Within r2SCAN+rVV10, O-deficient, Ga-doped monoclinic Hf$_{0.5}$Zr$_{0.5}$O$_2$ (P21/c), 6.25% of cation sites holding Ga and 1.56% of O sites empty for charge neutrality (clamped to the polar phase's (001) plane at -1% biaxial strain, in its own lowest orientation, one quasi-random Hf15Zr15Ga2O63 cell) is found to have a density of 7.951 g/cm³ and an effective polar phonon frequency of 349 cm-1.
Within r2SCAN+rVV10, a shorted capacitor of polar (Pca21) Hf0.5Zr0.5O2 (001) on Ti-ended TiN(111) and under W(110) (8 cation planes thick, ordered alloy, rock-salt TiN and bcc W strained to fit the film, abrupt single-domain model, polarization counted from cubic fluorite, at the top electrode) (remark: this method missed its lab check; includes any change in the interface's bonding) is found to have a change in the electron barrier on polarization switching (pointing away from the electrode minus toward it) of -0.54 eV, a change in the electron barrier on polarization switching (pointing away from the electrode minus toward it, scaled to a thick film) of -0.55 eV and an effective screening length of -0.044 Å.
a 3-layer stack of H-MoTe2 in AbA CaC AbA stacking (sites lettered from the bottom, anions in capitals) was studied in LDA (remark: not checked against measurements), where its spacing between the facing atomic planes of layers 1 and 2 (from the bottom) equals 3.339 Å and its spacing between the facing atomic planes of layers 2 and 3 (from the bottom) equals 3.339 Å.
Within optB88-vdW//rev-vdW-DF2, RhCp(CO) adsorbed on Al/Rh-terminated RhAl(110) (remark: the same calculation in rev-vdW-DF2 missed its lab check) is found to have a formation energy (against Rh(s), CH4(g), H2O(g) and H2(g)) of 5.87 eV.
The band of the C-C stretch of CH3 bonded to C (mixed with the rock of CH3 bonded to C; the lower in wavenumber of 2 such; one mode per cell) at the reacting site after the step Hf(NEtMe)4 → Hf(NEtMe)3* + NEtMe* on bare (0001)-oriented β-Si$_3$N$_4$ surface (1.5 nm² cell) was studied in r2SCAN+rVV10 (remark: such values missed their lab check in r2SCAN+rVV10; the product may have lower forms), where its harmonic wavenumber equals 916 cm-1 and its harmonic wavenumber with D in place of H equals 757 cm-1.
La,Ta-codoped polar orthorhombic HfO$_2$ (Pca2₁) with 3.12% La and 3.12% Ta on the cation sites (stress-free, one quasi-random Hf30LaTaO64 cell, single domain, axis 1 the long one and 3 along the polarization as counted from fluorite) was studied in r2SCAN (remark: not checked against measurements), where its piezoelectric constant d33 equals -1.8 pm/V, its piezoelectric constant d31 equals -4.8 pm/V, its piezoelectric constant d32 equals -1.4 pm/V, its piezoelectric constant d15 equals -3.6 pm/V, its piezoelectric constant d24 equals 7.0 pm/V and its piezoelectric constant d33,f of a clamped film (along c) equals -3.54 pm/V.
Within HSE06 ΔSCF on r2SCAN+rVV10 geometries, a C atom (bonded to 2 H, C and S) of intact adsorbed HexSH on hydroxylated monoclinic HfO2(-111), with 2.3 terminal OH and 2.3 bridging OH per nm² (coverage 0.76 per nm²) (remark: its lab check passed, but had no case like this) is found to have a core-level C 1s binding energy (from the vacuum level of the adsorbate-free surface, calibrated to one measured line) of 290.59 eV.
Within r2SCAN, substitutional F at the O site in a-InGaZnO with In:Ga:Zn = 3:1:1 (at an O site originally bonded to Zn at 2.00 Å, Zn at 2.06 Å, In at 2.12 Å, In at 2.21 Å, Fermi level at the conduction band minimum, against ½F2 and ½O2) (remark: a learned potential made the glass; not checked against measurements; one site in one model) is found to have a formation energy (charge +1) of -1.32 eV.